Computed values

amorphous Ta2O5 with 4.7 OH/nm², reaction O-H* + HfCl4 → O-HfCl3* + HCl at a full inhibitor layer of butanethiol (bound by BuSH + OH* → C4H9S* + H2O; 3.1 per nm²), less one molecule per cell,, 1.27 nm² cell | rev-vdW-DF2//r2SCAN+rVV10 (remark: not checked against measurements; one patch of a glass that a learned potential made; the slab has a lower form) | reaction energy from the separated reactants to the adsorbed products: -0.91 eV